Crystal	Symmetry	Case	Functional	Formation energy [eV/atom]
AgAu3Bi2	R-3m	-	r2SCAN+rVV10	0.01
ScZr7C8	Fm-3m	-	r2SCAN meta-GGA	-0.93
In3GaO6	R3	-	HSE06 hybrid DFT	-1.67
NaV3N4	P-3m1	-	r2SCAN meta-GGA	-0.95
GdIn17Ga18As36	P-4m2	-	r2SCAN+rVV10	-0.39
MnNi2CdSb2	I-42d	-	r2SCAN meta-GGA	-0.23
Al3BC3	Imm2	-	r2SCAN meta-GGA	0.00
CaLu2ZrS6	C2/c	-	r2SCAN+rVV10	-2.21
SrSn3F12	P-1	-	r2SCAN meta-GGA	-2.96
Ba2Ir9Al9	P4/nmm	-	r2SCAN+rVV10	-0.90
TiV2O7	C2/m	-	r2SCAN meta-GGA	-2.69
Sc3IrO7	C222_1	-	r2SCAN+rVV10	-2.88
MgAlBO4	P21/m	-	PBE0	-2.89
CaAl3	R-3m	-	r2SCAN meta-GGA	-0.26
NaLiZnB2O5	P-1	-	r2SCAN meta-GGA	-2.29
Rb2BeZnAs2	Pccm	-	HSE06+D3	-0.47
Hf2BBi2	R-3m	-	r2SCAN meta-GGA	-0.46
PdAsS	P2_13	-	r2SCAN meta-GGA	-0.41
ThMn2B2C	I4/mmm	-	r2SCAN meta-GGA	-0.38
BaIrF6	R-3	-	HSE06 hybrid DFT	-2.62
Sr7Bi23O40	C2/m	-	r2SCAN+rVV10	-1.64
Hf6Pt8C3	P-3	no spin	r2SCAN meta-GGA	-0.83
Ga2SbAsSe2	Pbam	-	r2SCAN meta-GGA	-0.48
Ta7BS2	I4/mmm	-	r2SCAN+rVV10	-0.49
Al4Nb3O14	P-1	-	r2SCAN meta-GGA	-2.95
TeSe3O	P1	-	r2SCAN+D4	-0.23
Ni8HgCdZn5Al2	I4mm	-	r2SCAN meta-GGA	-0.28
CuMgTi2O6	P-1	-	r2SCAN+U	-2.75
BaAu2GeSe4	I222	-	r2SCAN+rVV10	-0.77
Fe11Cr(CO3)12	P-1	-	r2SCAN+U	-1.62
MgSc2Nb4S3	I4/mmm	-	r2SCAN+rVV10	-1.05
KGeBr3	Pnma	-	HSE06 hybrid DFT	-1.11